Relaxed structures from a DFT study of these cases:
- an O vacancy with added H near the interface of Al-doped HfO2/SiO2 on Si(001)
- an O vacancy near the interface of Al-doped HfO2/SiO2 on Si(001)

They can include metastable forms and reference structures, such as a clean host or a free molecule. Learned potentials proposed many of the starting structures, and made any amorphous part.

A periodic cell (Al4H5Hf30O130Si122, charge -1), relaxed in r2SCAN:
291
Lattice="10.8885 0 0 0 10.8885 0 1.0586 -0.7859 38.2747" pbc="T T T"
O 2.998 2.764 0.142
Si 9.418 9.185 0.245
Si 1.982 1.518 0.41
Si 6.487 0.745 0.532
Si 9.984 4.232 0.45
Si 1.248 6.491 0.507
Si 4.127 3.825 0.624
Si 7.281 6.902 0.552
Si 4.837 9.913 0.624
Si 0.255 2.594 1.661
Si 0.127 8.127 1.711
Si 8.345 10.759 1.671
Si 5.674 2.568 1.819
Si 2.907 5.413 1.808
Si 8.449 5.351 1.834
Si 5.72 8.113 1.817
Si 3.032 10.829 1.789
Si 9.744 1.256 3.01
Si 1.581 9.451 3.041
Si 1.574 3.97 3.126
Si 7.052 3.972 3.115
Si 4.304 6.763 3.123
Si 4.304 1.289 3.239
Si 9.753 6.76 3.186
Si 7.092 9.423 3.194
Si 0.228 -0.072 4.411
Si 8.428 2.622 4.448
Si 5.699 -0.09 4.524
Si 2.933 2.662 4.535
Si 0.24 5.362 4.485
Si 5.678 5.366 4.45
Si 2.933 8.117 4.462
Si 8.408 8.079 4.566
Si 1.562 1.276 5.841
Si 7.063 1.293 5.842
Si 4.326 4.028 5.838
Si 9.756 4.003 5.837
Si 1.604 6.733 5.83
Si 9.792 9.47 5.836
Si 7.017 6.71 5.869
Si 4.3 9.451 5.856
Si 2.94 -0.067 7.211
Si 8.42 -0.068 7.187
Si 0.225 2.65 7.206
Si 5.688 2.66 7.186
Si 2.977 5.392 7.187
Si 8.395 5.356 7.216
Si 0.244 8.098 7.188
Si 5.657 8.085 7.216
Si 1.619 4.026 8.532
Si 7.045 9.47 8.54
Si 4.323 1.307 8.554
Si 9.752 1.285 8.562
Si 7.027 4.005 8.576
Si 4.304 6.731 8.584
Si 9.764 6.752 8.558
Si 1.581 9.449 8.568
Si 5.696 -0.054 9.909
Si 11.101 -0.078 9.92
Si 8.382 2.626 9.915
Si 2.97 2.68 9.914
Si 0.277 5.397 9.887
Si 5.672 5.376 9.933
Si 2.94 8.098 9.925
Si 8.39 8.119 9.917
Si 1.598 1.294 11.23
Si 9.789 4.01 11.174
Si 4.322 9.464 11.239
Si 7.037 1.287 11.327
Si 4.326 4.024 11.316
Si 1.606 6.746 11.317
Si 7.018 6.767 11.274
Si 9.725 9.483 11.313
Si 8.453 5.376 12.502
Si 2.986 -0.042 12.571
Si 11.107 2.654 12.551
Si 11.099 8.117 12.643
Si 8.36 -0.075 12.737
Si 5.694 2.669 12.687
Si 3.003 5.411 12.693
Si 5.63 8.124 12.653
Si 1.581 4.008 13.906
Si 7.112 4.093 13.929
Si 9.71 6.738 13.945
Si 1.619 9.49 13.924
Si 4.317 1.286 14.012
Si 9.751 1.358 14.001
Si 4.348 6.752 14.135
Si 6.953 9.45 14.101
Si 0.522 0.226 15.196
Si 2.727 2.476 15.246
Si 10.915 5.17 15.197
Si 6.283 5.859 15.223
Si 7.922 7.616 15.187
Si 8.664 3.004 15.317
Si 5.32 -0.312 15.44
Si 3.084 8.346 15.36
O 1.615 1.346 15.692
O 9.81 4.095 15.734
O 4.195 9.447 15.831
H 3.297 3.089 16.471
O 0.77 5.762 16.507
H 8.31 7.902 16.589
O 10.856 10.483 16.592
O 8.022 2.521 16.728
O 2.302 7.86 16.706
O 5.752 0.354 16.846
O 6.24 5.264 16.752
Si 1.197 6.964 17.489
O 10.784 7.821 17.885
Si 11.015 0.303 18.063
O 10.098 1.633 18.081
Si 8.533 2.008 18.188
O 4.134 5.579 18.162
Si 5.74 5.582 18.254
Si 6.116 0.177 18.434
H 1.517 0.631 18.36
O 7.644 0.725 18.562
O 6.307 6.983 18.746
O 6.112 9.498 18.808
O 1.781 6.36 18.854
O 8.467 8.388 18.958
Si 10.049 8.55 19.128
O 10.447 10.122 19.13
O 8.405 3.136 19.329
O 6.196 4.457 19.309
O 5.084 0.925 19.402
Si 3.047 5.488 19.352
Si 6.932 8.276 19.459
O 2.615 3.939 19.562
Si 7.411 3.996 20.261
O 10.501 8.004 20.566
O 1.166 2.092 20.732
O 3.614 6.098 20.729
O 8.268 5.275 20.823
Si 2.392 3.162 20.965
O 6.837 8.2 21.061
O 6.966 0.242 21.288
O 9.628 1.169 21.289
Hf 5 0.879 21.413
O 3.661 2.344 21.484
O 6.779 3.135 21.494
Si 11.175 1.309 21.839
Si 8.353 0.487 21.991
O 0.757 -0.244 22.128
O 2.07 4.298 22.11
O 3.97 10.263 22.113
Si 9.007 5.59 22.24
O 1.876 8.077 22.173
Hf 10.867 8.816 22.308
O 10.522 5.155 22.4
Hf 2.829 6.396 22.513
Al 7.653 8.43 22.536
O 8.874 9.844 22.555
O 8.934 7.195 22.713
O 11.261 2.277 23.135
O 8.098 4.726 23.323
O 8.039 1.264 23.398
Al 0.764 4.189 23.423
O 4.11 7.592 23.448
O 5.297 1.519 23.453
Hf 6.778 2.951 23.498
Hf 2.927 9.475 23.517
O 6.931 8.9 24.083
O 1.723 5.737 24.159
O 5.12 3.838 24.343
O 0.682 8.749 24.251
O 2.639 0.439 24.578
O 2.052 3.307 24.741
Hf 8.339 -0.365 24.844
Hf 3.812 2.193 24.777
O 10.363 3.904 24.832
O 10.146 0.392 24.861
Hf 5.44 7.822 25.181
Hf 11.146 2.014 25.287
Hf 8.717 5.045 25.308
O 6.848 6.146 25.275
O 3.888 9.272 25.338
O 7.482 3.386 25.452
O 4.213 6.193 25.834
O 7.46 0.819 26.008
Hf 2.376 5.137 25.978
Hf 11.001 8.171 26.046
O 9.962 6.407 26.073
Hf 5.649 4.722 26.16
O 9.163 9.189 26.216
O 4.412 1.278 26.461
O 3.82 3.756 26.645
Hf 2.935 -0.228 26.665
O 1.556 1.468 26.747
O 1.544 6.821 26.885
O 6.036 8.446 26.959
O 10.038 2.21 27.137
O 1.374 9.39 27.068
Hf 8.042 2.262 27.256
O 0.928 4.335 27.256
O 8.609 4.584 27.416
O 6.199 3.249 27.637
O 6.064 5.858 27.896
Hf 10.378 5.642 28.049
O 10.428 7.841 28.203
O 3.707 9.093 28.199
Hf 8.95 9.394 28.216
Hf 4.354 2.388 28.313
O 7.932 0.345 28.415
Hf 0.875 2.537 28.432
O 3.014 0.755 28.576
Hf 1.885 7.966 28.615
Hf 5.487 7.677 28.676
O 3.564 6.654 28.943
O 10.398 -0.461 29.01
O 2.682 3.349 29.047
Hf 7.005 4.707 29.207
O 7.731 8.283 29.301
O 5.359 0.947 29.524
O 7.854 2.82 29.509
O 10.678 3.971 29.5
O 0.969 6.298 29.646
O 5.061 3.985 29.794
O 8.917 5.778 29.757
Hf 3.776 -0.566 29.897
Hf 7.337 1.043 30.128
Hf 3.364 5.019 30.098
O 1.816 9.45 30.159
O 0.91 1.631 30.337
O 6.44 6.356 30.441
O 5.023 8.695 30.441
Al 8.075 7.129 30.698
Hf 11.038 -0.277 30.812
Hf 10.833 5.229 31.045
O 8.911 0.158 31.157
O 1.878 4.487 31.494
O 3.902 6.075 31.734
O 3.79 -0.084 31.804
O 6.545 0.226 31.867
Al 1.285 2.48 31.887
O 9.459 6.63 32
O 7.464 8.251 31.992
Hf 5.372 7.572 32.184
O 10.182 9.153 32.19
O 10.74 3.513 32.473
O 0.932 6.925 32.519
O 11.474 0.811 32.624
Si 5.117 -0.066 32.683
Hf 8.02 9.988 32.735
O 2.746 2.413 32.805
Si 10.417 7.675 32.848
O 7.283 3.437 33.149
O 6.201 6.019 33.167
Hf 2.543 5.896 33.275
O 3.472 7.898 33.344
O 5.56 9.378 33.255
O 5.116 1.298 33.545
O 9.147 1.416 33.65
O 4.699 3.869 33.6
Si 6.183 4.54 33.744
Si 3.969 2.424 33.805
Si 10.706 0.977 34.034
Si 10.884 3.733 34.139
Si 8.264 2.704 34.244
O 1.037 4.902 34.323
O 10.117 7.969 34.444
O 3.44 -0.493 34.684
O 7.596 -0.517 34.664
O 11.364 2.274 34.747
O 9.352 3.841 34.694
Si 3.209 8.793 34.684
O 10.709 -0.365 34.925
O 3.493 5.796 35.019
O 1.633 8.56 35
O 3.564 2.059 35.349
O 6.641 4.621 35.284
O 7.402 2.016 35.42
Si 11.022 8.988 35.386
Si 7.059 0.469 35.825
Si 3.883 0.55 35.876
O 4.073 8.177 35.906
O 5.467 0.343 36.193
Si 3.926 6.612 36.319
Si 6.385 4.933 36.818
O 5.316 6.127 36.982
O 10.83 8.891 36.986
O 2.912 0.17 37.139
O 7.871 0.2 37.211
H 10.375 2.897 37.517
O 5.849 3.596 37.529
O 7.765 5.382 37.499
O 2.815 6.521 37.481
H 5.601 8.793 37.492
O 1.269 4.559 38.239
O 9.395 7.214 38.246

A periodic cell (Al4H5Hf30O130Si122, net moment 1 μB), relaxed in r2SCAN:
291
Lattice="10.8885 0 0 0 10.8885 0 1.0586 -0.7859 38.2747" pbc="T T T"
O 2.984 2.79 0.134
Si 9.402 9.191 0.278
Si 1.961 1.548 0.393
Si 9.961 4.241 0.454
Si 1.226 6.498 0.513
Si 7.258 6.915 0.54
Si 6.463 0.764 0.553
Si 4.108 3.845 0.646
Si 4.819 9.928 0.627
Si 0.232 2.602 1.664
Si 0.107 8.127 1.73
Si 8.321 10.769 1.687
Si 5.647 2.579 1.841
Si 2.879 5.424 1.825
Si 8.417 5.357 1.829
Si 5.695 8.117 1.814
Si 3 10.841 1.772
Si 9.726 1.261 3.023
Si 1.562 9.46 3.048
Si 1.548 3.973 3.136
Si 7.031 3.98 3.128
Si 4.283 6.771 3.134
Si 4.269 1.289 3.243
Si 9.723 6.757 3.193
Si 7.064 9.424 3.201
Si 0.206 -0.073 4.426
Si 5.666 -0.092 4.53
Si 8.404 2.625 4.46
Si 2.904 2.66 4.546
Si 0.209 5.358 4.496
Si 5.653 5.369 4.465
Si 2.91 8.121 4.474
Si 8.38 8.078 4.574
Si 7.035 1.29 5.848
Si 4.3 4.024 5.85
Si 1.578 6.728 5.838
Si 9.766 9.464 5.848
Si 1.539 1.274 5.859
Si 9.731 3.999 5.854
Si 6.993 6.71 5.885
Si 4.275 9.449 5.873
Si 2.915 -0.073 7.229
Si 8.392 -0.073 7.196
Si 11.086 2.643 7.225
Si 5.659 2.652 7.199
Si 2.947 5.383 7.2
Si 8.369 5.351 7.232
Si 0.215 8.083 7.201
Si 5.632 8.081 7.234
Si 4.3 1.297 8.576
Si 9.726 1.274 8.579
Si 1.591 4.016 8.555
Si 7.002 3.994 8.588
Si 4.279 6.72 8.597
Si 9.739 6.737 8.583
Si 1.551 9.436 8.576
Si 7.022 9.467 8.557
Si 5.677 -0.061 9.935
Si 11.069 -0.101 9.935
Si 8.356 2.615 9.93
Si 2.933 2.658 9.936
Si 5.647 5.361 9.946
Si 11.137 5.378 9.923
Si 2.911 8.087 9.932
Si 8.365 8.114 9.934
Si 9.761 3.976 11.211
Si 4.291 9.45 11.246
Si 1.562 1.256 11.255
Si 4.297 4.003 11.323
Si 1.58 6.745 11.336
Si 6.993 6.76 11.281
Si 9.699 9.468 11.346
Si 7.029 1.278 11.356
Si 8.435 5.378 12.513
Si 2.957 -0.075 12.6
Si 11.059 2.583 12.594
Si 5.664 2.651 12.7
Si 2.972 5.391 12.69
Si 5.59 8.107 12.656
Si 11.082 8.114 12.684
Si 8.348 -0.085 12.782
Si 1.555 3.965 13.878
Si 7.07 4.106 13.917
Si 4.292 1.258 14.028
Si 9.706 6.716 13.979
Si 1.603 9.472 13.993
Si 9.74 1.294 14.126
Si 4.308 6.731 14.135
Si 6.909 9.435 14.101
Si 2.738 2.497 15.248
Si 10.903 5.098 15.192
Si 6.249 5.877 15.222
Si 7.898 7.614 15.173
Si 0.596 0.218 15.338
Si 8.596 3.013 15.295
Si 3.046 8.276 15.42
Si 5.26 10.522 15.457
O 1.641 1.392 15.785
O 9.77 4.061 15.751
O 4.157 9.383 15.889
H 3.347 3.165 16.424
O 0.847 5.585 16.498
H 8.248 7.933 16.577
O 7.821 2.644 16.687
O 6.183 5.384 16.787
O 2.312 7.72 16.784
O 11.166 10.385 16.776
O 5.676 0.302 16.879
Si 1.218 6.766 17.518
O 9.743 1.387 17.843
O 10.742 7.554 17.877
Si 8.336 2.116 18.125
Si 10.538 0.029 18.156
O 4.084 5.096 18.24
Si 5.624 5.571 18.277
Si 6.003 0.138 18.461
O 7.251 1.124 18.739
O 6.479 9.516 18.748
O 9.548 9.763 18.692
O 5.708 7.093 18.791
O 1.779 6.101 18.884
O 8.269 7.563 18.977
Si 9.757 8.182 18.986
O 8.58 3.262 19.239
O 6.408 4.652 19.334
O 0.715 0.343 19.351
Si 3.001 5.187 19.425
Si 6.793 8.101 19.435
O 4.813 0.567 19.468
H 3.027 8.923 19.53
O 2.531 3.664 19.805
Si 7.611 4.093 20.227
O 10.426 8.019 20.445
O 3.647 5.864 20.75
O 8.554 5.293 20.817
Si 11.182 0.688 20.879
O 9.555 0.938 20.916
O 6.727 8.149 21.048
O 6.873 0.151 21.308
O 0.978 2.079 21.343
Si 2.289 3.04 21.276
Hf 4.909 0.688 21.446
O 6.935 3.237 21.446
Si 8.339 0.44 21.834
O 3.527 2.193 21.902
O 0.652 10.343 21.867
O 2.018 4.321 22.25
O 1.902 7.855 22.2
O 3.89 10.132 22.195
Si 9.093 5.688 22.279
Hf 10.862 8.523 22.26
Hf 2.999 6.295 22.544
Al 7.589 8.494 22.477
O 8.85 9.847 22.498
O 10.644 5.501 22.629
O 8.916 7.3 22.668
O 8.172 1.352 23.188
O 8.155 4.796 23.289
O 5.451 1.439 23.38
Hf 6.841 2.953 23.425
O 4.208 7.55 23.506
Al 0.843 4.444 23.638
Hf 2.9 9.299 23.635
O 6.938 8.95 24.056
O 5.091 3.774 24.342
O 1.957 5.719 24.329
O 0.785 8.748 24.25
Hf 3.786 2.055 24.446
O 1.954 3.06 24.534
O 2.621 0.302 24.578
O 10.27 0.534 24.649
O 10.364 3.769 24.635
Hf 8.469 -0.285 24.661
Hf 8.747 5.085 25.265
O 6.923 6.162 25.282
Hf 5.575 7.892 25.251
Hf 11.187 2.043 25.411
O 7.518 3.404 25.381
O 3.97 9.243 25.415
O 10.2 6.32 25.772
O 7.537 0.839 25.859
O 4.337 6.315 25.932
Hf 10.981 8.197 26.048
O 9.231 9.299 26.016
Hf 5.687 4.704 26.142
Hf 2.508 5.327 26.204
O 4.308 1.427 26.307
Hf 2.969 -0.2 26.668
O 1.547 1.435 26.85
O 3.862 3.97 26.866
O 1.5 6.861 27.039
O 6.332 8.509 27.032
O 1.418 9.363 27.123
Hf 8.051 2.232 27.184
O 10.055 2.244 27.156
O 0.973 4.314 27.165
O 8.664 4.652 27.345
O 6.246 3.225 27.577
O 6.122 5.848 27.896
O 9.928 7.673 27.867
Hf 10.387 5.673 28.008
Hf 8.64 9.262 28.024
O 3.834 9.069 28.207
O 7.92 0.361 28.328
Hf 4.387 2.418 28.281
O 3.126 0.748 28.538
Hf 0.933 2.618 28.479
Hf 5.595 7.668 28.724
Hf 2.031 8.018 28.686
O 3.581 6.597 28.99
O 10.169 9.981 29.049
O 2.729 3.335 29.169
Hf 7.078 4.7 29.2
O 7.952 2.821 29.422
O 7.597 8.255 29.366
O 5.416 0.939 29.474
O 10.793 4.091 29.474
O 11.633 6.599 29.61
O 5.19 3.888 29.811
O 8.891 5.766 29.771
Hf 3.884 -0.54 29.898
Hf 7.387 1.071 30.081
O 1.868 9.507 30.122
Hf 3.565 5.008 30.206
O 11.687 1.517 30.266
O 6.427 6.31 30.45
O 5.031 8.68 30.471
Hf 10.923 -0.408 30.733
Al 8.059 7.094 30.752
Hf 10.906 5.357 31.044
O 8.899 0.197 31.133
O 1.943 4.847 31.451
O 3.803 -0.047 31.788
O 6.543 0.319 31.83
O 4.015 6.148 31.791
Al 1.196 2.211 31.883
O 9.45 6.628 32.042
O 7.463 8.259 32.01
O 10.081 9.177 32.223
O 10.851 3.472 32.348
Hf 5.408 7.629 32.259
O 0.915 7.075 32.524
O 11.445 0.674 32.616
O 2.728 2.484 32.637
Si 5.128 0.022 32.669
Hf 7.96 10.035 32.747
Si 10.364 7.714 32.897
O 7.253 3.457 33.127
Hf 2.535 6.027 33.242
O 6.252 6.065 33.208
O 5.639 9.487 33.247
O 3.503 8.005 33.351
O 5.093 1.4 33.491
O 4.658 3.941 33.517
O 9.139 1.426 33.592
Si 3.914 2.5 33.712
Si 6.164 4.567 33.738
Si 10.672 0.95 34.023
Si 10.929 3.731 34.018
Si 8.272 2.733 34.195
O 1.038 4.936 34.203
O 10.091 7.991 34.491
O 11.39 2.269 34.638
O 9.394 3.866 34.551
O 7.596 -0.457 34.674
O 3.46 -0.431 34.66
Si 3.194 8.864 34.707
O 10.657 -0.34 34.974
O 3.464 5.865 34.993
O 1.612 8.631 34.98
O 3.485 2.127 35.246
O 6.584 4.587 35.285
O 7.468 2.066 35.417
Si 11.003 9.013 35.426
Si 7.059 0.537 35.837
Si 3.861 0.648 35.841
O 4.032 8.226 35.929
O 5.451 0.477 36.146
Si 3.896 6.648 36.318
Si 6.36 4.953 36.817
O 5.298 6.158 36.948
O 10.845 8.903 37.02
O 2.892 0.251 37.095
O 7.835 0.242 37.228
H 10.363 2.905 37.514
O 7.749 5.42 37.464
O 2.792 6.523 37.477
H 5.608 8.829 37.483
O 5.836 3.631 37.557
O 1.248 4.567 38.239
O 9.378 7.229 38.247

A periodic cell (Al4H5Hf30O130Si122, net moment 1 μB), relaxed in r2SCAN:
291
Lattice="10.8885 0 0 0 10.8885 0 1.0586 -0.7859 38.2747" pbc="T T T"
O 2.983 2.78 0.12
Si 9.401 9.18 0.306
Si 1.956 1.544 0.411
Si 9.953 4.242 0.476
Si 1.219 6.487 0.54
Si 6.462 0.757 0.588
Si 7.259 6.913 0.563
Si 4.098 3.835 0.664
Si 4.816 9.928 0.654
Si 0.226 2.601 1.677
Si 8.321 10.763 1.709
Si 2.871 5.414 1.845
Si 0.103 8.12 1.752
Si 5.689 8.112 1.831
Si 2.992 10.841 1.791
Si 5.639 2.577 1.859
Si 8.412 5.357 1.851
Si 9.719 1.262 3.04
Si 7.019 3.983 3.146
Si 4.272 6.769 3.15
Si 1.551 9.463 3.065
Si 1.535 3.969 3.157
Si 9.714 6.756 3.217
Si 7.056 9.421 3.22
Si 4.258 1.291 3.263
Si 0.195 -0.071 4.44
Si 5.655 -0.092 4.54
Si 8.392 2.626 4.471
Si 0.198 5.358 4.511
Si 5.641 5.371 4.478
Si 2.897 8.122 4.483
Si 2.89 2.66 4.562
Si 8.369 8.077 4.592
Si 1.563 6.733 5.849
Si 1.523 1.276 5.873
Si 7.019 1.294 5.857
Si 4.285 4.031 5.862
Si 9.715 4.002 5.866
Si 6.977 6.711 5.899
Si 4.261 9.452 5.881
Si 9.752 9.469 5.861
Si 2.898 -0.072 7.233
Si 8.375 -0.065 7.198
Si 11.069 2.647 7.229
Si 5.643 2.657 7.202
Si 2.931 5.392 7.204
Si 8.352 5.354 7.238
Si 0.199 8.087 7.205
Si 5.614 8.085 7.237
Si 4.279 1.304 8.575
Si 9.705 1.281 8.583
Si 1.571 4.027 8.552
Si 6.981 4.002 8.593
Si 4.261 6.727 8.602
Si 9.72 6.743 8.584
Si 1.532 9.44 8.581
Si 7.001 9.477 8.554
Si 5.656 -0.051 9.924
Si 11.049 -0.094 9.925
Si 8.334 2.624 9.926
Si 2.912 2.669 9.92
Si 5.626 5.37 9.943
Si 11.117 5.387 9.913
Si 2.889 8.09 9.931
Si 8.339 8.121 9.919
Si 1.537 1.276 11.235
Si 9.736 3.994 11.202
Si 4.268 9.464 11.233
Si 6.998 1.291 11.348
Si 4.27 4.011 11.315
Si 1.557 6.745 11.334
Si 6.967 6.776 11.272
Si 9.671 9.476 11.327
Si 8.409 5.4 12.489
Si 2.935 -0.046 12.559
Si 11.037 2.603 12.565
Si 5.564 8.117 12.629
Si 5.633 2.665 12.688
Si 2.943 5.387 12.685
Si 11.048 8.116 12.655
Si 8.316 -0.078 12.751
Si 1.521 3.962 13.886
Si 7.035 4.139 13.89
Si 1.575 9.497 13.93
Si 4.257 1.27 14.016
Si 9.681 6.723 13.968
Si 9.699 1.321 14.079
Si 4.289 6.738 14.108
Si 6.881 9.447 14.074
Si 7.873 7.633 15.149
Si 2.687 2.473 15.249
Si 8.556 3.039 15.246
Si 10.862 5.1 15.182
Si 6.228 5.906 15.203
Si 0.549 0.235 15.251
Si 3.02 8.307 15.332
Si 5.232 10.528 15.414
O 1.598 1.358 15.844
O 9.735 4.059 15.764
O 4.12 9.4 15.86
H 3.289 3.128 16.44
O 0.785 5.597 16.515
O 7.748 2.658 16.636
H 8.226 7.971 16.552
O 2.24 7.786 16.695
O 11.02 10.382 16.703
O 6.162 5.423 16.79
O 5.641 0.276 16.868
Si 1.171 6.839 17.442
O 10.694 7.632 17.821
O 9.601 1.384 17.877
Si 10.351 0.01 18.031
Si 8.196 2.176 18.094
O 4.037 5.168 18.22
Si 5.585 5.625 18.261
Si 5.945 0.122 18.443
O 6.568 9.555 18.748
O 7.1 1.223 18.75
O 1.76 6.29 18.849
O 5.687 7.145 18.798
H 1.473 0.908 18.914
O 9.59 9.778 18.855
O 8.266 7.566 19.002
Si 9.759 8.149 19.01
O 0.685 0.447 19.25
O 8.509 3.315 19.198
O 6.338 4.706 19.354
Si 2.923 5.307 19.367
Si 6.791 8.127 19.44
O 4.726 0.426 19.463
O 2.302 3.822 19.698
Si 7.558 4.138 20.212
O 10.461 7.934 20.445
O 3.588 5.894 20.725
O 8.523 5.32 20.808
Si 11.12 0.744 20.928
O 9.518 0.975 20.901
O 6.723 8.177 21.057
Si 2.285 3.121 21.153
O 6.835 0.195 21.304
O 0.986 2.106 21.265
Hf 4.856 0.712 21.436
O 6.923 3.263 21.439
O 3.582 2.262 21.476
Si 8.296 0.454 21.837
O 0.623 10.332 21.754
O 1.918 7.88 22.205
O 3.823 10.176 22.219
O 2.055 4.29 22.263
Si 9.09 5.701 22.26
Hf 10.879 8.484 22.25
Hf 3.022 6.322 22.543
Al 7.586 8.499 22.492
O 8.838 9.866 22.481
O 10.656 5.519 22.565
O 8.933 7.317 22.66
O 8.144 1.35 23.196
O 8.172 4.808 23.284
O 5.315 1.532 23.419
Hf 6.806 2.969 23.407
O 4.229 7.564 23.514
Al 0.841 4.484 23.598
Hf 2.918 9.332 23.695
O 6.953 8.927 24.082
O 0.792 8.789 24.241
O 5.145 3.854 24.319
O 1.926 5.78 24.288
O 10.327 0.601 24.622
O 10.392 3.762 24.583
Hf 8.556 -0.278 24.667
O 2.721 0.352 24.664
O 2.024 3.185 24.659
Hf 3.866 2.152 24.8
Hf 8.762 5.054 25.262
O 6.949 6.144 25.299
Hf 5.591 7.86 25.268
O 7.53 3.376 25.377
Hf 11.229 2.091 25.461
O 3.98 9.199 25.455
O 10.226 6.283 25.721
O 7.605 0.813 25.871
O 4.325 6.223 25.949
Hf 11.024 8.131 26.041
O 9.307 9.297 26.017
Hf 2.5 5.172 26.105
Hf 5.731 4.69 26.158
O 4.483 1.237 26.488
O 3.881 3.71 26.617
Hf 3.009 -0.259 26.744
O 1.646 1.434 26.841
O 1.529 6.742 27.036
O 6.343 8.461 27.042
O 0.973 4.218 27.121
O 1.455 9.282 27.133
Hf 8.089 2.206 27.205
O 10.101 2.18 27.185
O 8.708 4.602 27.34
O 6.274 3.203 27.595
O 9.958 7.616 27.836
O 6.139 5.808 27.915
Hf 10.447 5.614 28.012
Hf 8.697 9.229 28.032
O 3.861 9.051 28.227
O 7.949 0.322 28.339
Hf 4.457 2.342 28.357
Hf 1.024 2.557 28.517
O 3.089 0.737 28.635
Hf 2.066 7.936 28.681
Hf 5.638 7.64 28.757
O 3.636 6.567 29.024
O 2.801 3.37 29.11
O 10.213 9.934 29.059
Hf 7.121 4.664 29.216
O 7.987 2.777 29.43
O 7.647 8.217 29.37
O 5.437 0.885 29.503
O 10.87 4.056 29.47
O 11.654 6.567 29.608
O 5.243 3.832 29.846
O 8.932 5.717 29.779
Hf 3.871 -0.598 29.95
Hf 7.425 1.025 30.1
O 1.891 9.431 30.137
O 0.841 1.48 30.294
Hf 3.634 4.988 30.252
O 6.466 6.271 30.453
O 5.065 8.647 30.496
Hf 10.951 -0.457 30.762
Al 8.096 7.056 30.771
O 8.935 0.157 31.139
Hf 10.949 5.322 31.063
O 1.991 4.824 31.448
O 3.833 -0.087 31.828
O 4.053 6.141 31.822
O 6.577 0.295 31.852
Al 1.217 2.17 31.918
O 9.479 6.59 32.048
O 7.493 8.231 32.022
O 10.113 9.136 32.227
Hf 5.439 7.619 32.304
O 10.882 3.45 32.351
O 0.939 7.032 32.526
O 11.458 0.634 32.633
O 2.759 2.456 32.636
Si 5.162 0.008 32.705
Hf 7.982 10.007 32.783
Si 10.391 7.676 32.912
O 7.269 3.443 33.142
O 6.282 6.048 33.226
Hf 2.572 6.01 33.273
O 5.687 9.473 33.275
O 3.532 7.998 33.371
O 5.128 1.402 33.491
O 4.67 3.937 33.521
O 9.154 1.41 33.592
Si 3.938 2.487 33.725
Si 6.182 4.551 33.764
Si 10.678 0.921 34.04
Si 10.952 3.708 34.029
Si 8.287 2.716 34.209
O 1.068 4.907 34.204
O 10.108 7.958 34.499
O 11.412 2.241 34.634
O 9.417 3.848 34.55
O 7.621 -0.469 34.696
O 3.49 -0.439 34.668
Si 3.205 8.86 34.728
O 10.646 -0.37 34.98
O 3.482 5.863 35.015
O 1.618 8.629 34.965
O 3.502 2.113 35.25
O 6.594 4.567 35.306
O 7.494 2.048 35.43
Si 11.011 8.987 35.448
Si 7.079 0.523 35.869
Si 3.874 0.638 35.868
O 4.03 8.22 35.952
O 5.468 0.47 36.145
Si 3.906 6.642 36.354
Si 6.37 4.942 36.845
O 5.318 6.159 36.952
O 10.861 8.878 37.033
O 2.894 0.237 37.102
O 7.847 0.229 37.254
H 10.353 2.908 37.533
O 7.76 5.407 37.48
O 2.796 6.506 37.496
H 5.611 8.838 37.506
O 5.825 3.625 37.57
O 1.238 4.567 38.245
O 9.37 7.229 38.25
